{"formula": "Si(100)-(2×1) with two H atoms per dimer, one at each end", "case": "surface Si atom (bonded to H and 2 Si, and to N of the adsorbate; 0.1 Å above the adsorbate-free surface's top heavy atom) beside reacted Sn(NMe2)4 (split into C6H18N3Sn (on Si) and C2H6N (on Si)), at a coverage of 0.85/nm²", "xc": "PBEsol ΔSCF on r2SCAN+rVV10 geometries", "remark": "its lab check passed, but had no case like this; other products may be lower", "Si 2p3/2 XPS binding energy referred to the vacuum level of the surface before adsorption and calibrated to a single measured peak [eV]": 104.45, "Si 2p3/2 binding energy shift relative to the substrate peak [eV]": 0.46}
{"formula": "uncovered, distorted (100) face of TaN in its cubic phase", "case": "Si atom (bonded to 4 H, and to N of the surface) of intact adsorbed SiH4, at a coverage of 0.65/nm²", "xc": "RPBE ΔSCF on r2SCAN+rVV10 geometries", "remark": "its lab check passed, but had no case like this; the thin slab distorts; the surface is metastable, as it has a lower form; the slab is probably too thin, so it may be 0.4 eV off; at best metastable, as a reacted form is lower", "EB(Si 2p3/2) (EF = 0, calibrated to one experimental line) [eV]": 101.45}